crystal  symmetry  functional  result
Sc$_4$BiAs$_2$  Cmcm  r2SCAN  ρ × λ (worst axis) 85.3 ×10⁻¹⁶ Ω m²
InSb2Te  C2/m  r2SCAN+rVV10  ρ × λ (worst axis) 29.8 ×10⁻¹⁶ Ω m²
La$_2$NiN$_3$  Immm  r2SCAN  ρ × λ (worst axis) 144 ×10⁻¹⁶ Ω m²; transport spin polarization P$_t$ -88 %
Ga4Al2Bi  C2/m  r2SCAN  ρ × λ (worst axis) 11.4 ×10⁻¹⁶ Ω m²
CuAg$_8$  Immm  r2SCAN  ρ × λ (worst axis) 9.31 ×10⁻¹⁶ Ω m²
LaRu$_2$Ga$_5$  Immm  r2SCAN  ρ × λ (worst axis) 27.4 ×10⁻¹⁶ Ω m²
Sc$_2$Mn$_4$Ni$_3$C$_3$  C2/c  r2SCAN  ρ × λ (worst axis) 61.8 ×10⁻¹⁶ Ω m²
Hf$_5$Co$_4$Pt  P4/mmm  r2SCAN  ρ × λ (worst axis) 106 ×10⁻¹⁶ Ω m²
HfCrGe  Pnma  r2SCAN  ρ × λ (worst axis) 64.3 ×10⁻¹⁶ Ω m²
Sb$_4$Te$_2$Se  R-3m  r2SCAN+rVV10  ρ × λ (worst axis) 830 ×10⁻¹⁶ Ω m²
La$_3$Mg$_7$Ge$_4$  C2/m  r2SCAN  ρ × λ (worst axis) 64.4 ×10⁻¹⁶ Ω m²
VNiIr2  P4/mmm  r2SCAN  ρ × λ (worst axis) 9.12 ×10⁻¹⁶ Ω m²; transport spin polarization P$_t$ -28 %